First-principles data

Within DFT-r2SCAN, an O atom (bonded to 1 In and 4 Zn; 3.68 Å from the defect) at interstitial H (charge +1; as a hydroxyl; nearest metals Zn at 2.2 Å, Zn at 2.3 Å, In at 2.7 Å, In at 2.8 Å and Zn at 2.9 Å) in a-InZnO (In:Zn = 1:3) (remark: not checked against measurements; a learned potential made the glass; without the cell's charged background, about 0.2 eV higher per unit of positive charge; with the core hole its sign may differ) is found to have an initial-state O 1s binding-energy shift (relative to its element's mean in the defect-free film) of 0.10 eV and an initial-state O 1s binding-energy shift (relative to the same atom without the defect) of 0.24 eV.